DFT results

GaN(10-10), with one F on each top Ga and one H on each top N, Cl atom (in Cl4Hf; bonded to Hf, and to Ga of the surface; accepting an H bond from N) of reacted HfCl4 (turned into Cl4FHf (with F from the slab, on F and Ga)), adsorbed at a surface density of 1.01 × 10¹⁴ per cm² | r2SCAN+rVV10 (remark: other products may be lower) | bond length Cl-Hf: 2.89 Å | bond length Cl-Ga (to the surface): 2.19 Å | hydrogen-bond length from H to its acceptor (accepted from N): 2.47 Å | height above the adsorbate-free surface's top heavy atom: 0.5 Å